DFT results

According to RPBE//rev-vdW-DF2, H<sub>2</sub>O(ads) → OH(ads) + H(ads) on Mo(110) at an O precoverage of 10.7 nm⁻² (cell cross-section 1.12 nm^2) (remark: the layer has a lower arrangement that the search missed; counts from the reactant's rearranged layer) has a transition-state energy relative to that on the clean surface, both referenced to the gas phase of 0.42 eV.
According to RPBE//rev-vdW-DF2, the reaction Ru(cymene)(chd)* → Ru(cyclo[C(CH(CH3)2)CHCHC(CH2)CHCH])(chd)* + H* on Ru(0001) precovered with 3.8 NH per nm² (1.59 nm² cell, chd: 1,3-cyclohexadiene, cymene: p-cymene) (remark: it binds differently on the clean surface) has a transition-state energy relative to that on the clean surface, both referenced to the gas phase of 0.88 eV.
At the r2SCAN+rVV10//rev-vdW-DF2 level, HCOOH* → HCO* + OH* on CO/Rh(111) (CO precoverage = 9.9 nm⁻²) (cell cross-section 1.01 nm^2) (remark: the same calculation in rev-vdW-DF2 missed its lab check on clean surfaces' barriers; the barrier may be too high, as the path starts above the reactants' lowest state; the slab's lower magnetic state isn't used; the clean surface's value is doubtful) shows a transition-state energy relative to that on the clean surface, both referenced to the gas phase of 0.72 eV.
According to optB88-vdW//rev-vdW-DF2, the reaction Ir(MeCp)(chd)* → Ir(cyclo[CH2CHCHCHCHCH])(MeCp)* + H* on Ir(111) precovered with 5.6 NH per nm² (1.61 nm² cell, chd: 1,3-cyclohexadiene) (remark: the same calculation in rev-vdW-DF2 missed its lab check on clean surfaces' barriers; the layer has a lower arrangement that the search missed; the search may have missed a lower arrangement of the layer; it binds differently on the clean surface) has a transition-state energy relative to that on the clean surface, both referenced to the gas phase of 0.95 eV.
At the r2SCAN+rVV10//rev-vdW-DF2 level, the breakdown of surface-bound Al(CH<sub>3</sub>)<sub>3</sub> to adsorbed Al(CH<sub>3</sub>)<sub>2</sub> and CH<sub>3</sub> fragments on Al-terminated θ-CuAl<sub>2</sub>(001) already covered by 2.2 × 10¹⁴ acac ligands/cm² (1.83 nm² cell, acac: acetylacetonate) (remark: the same calculation in rev-vdW-DF2 missed its lab check on clean surfaces' barriers; the layer has a lower arrangement that the search missed; the layer rearranges into a higher form than its reference, and a lower one may exist; the barrier may be too low, as DFT didn't follow the whole path; getting through the layer probably has a higher barrier; it binds differently on the clean surface; the clean surface's cell may differ in width) shows a transition-state energy relative to that on the clean surface, both referenced to the gas phase of 1.36 eV.